Calculated properties

HgZn4S5 (R3m) | r2SCAN+rVV10 (remark: doubtful: it includes the strain energy of another functional's geometry) | E_f -0.83 eV/atom
CdZnS2 (No. 160), [11-20]–[1-100] shear strain: +2.25% | HSE06@PBE | calculated lowest direct band-gap energy E_dir 2.166 eV
Ba2TiSnO6 (No. 123), uniaxial strain ∥ [001]: +2%, transverse dimensions constant | DFT-r2SCAN | mean NN distance 2.188 angstrom | shortest O nearest-neighbour distance 1.979 angstrom | maximum first-shell bond length around oxygen 2.082 angstrom
WRe (No. 65), +2% (100) biaxial strain | DFT-PBE (remark: doubtful: differences from other cells or methods may come from unequal k-meshes, smearings or other settings) | lowest q = 0 optical phonon frequency ν_opt (minus sign if imaginary) 87.51 1/cm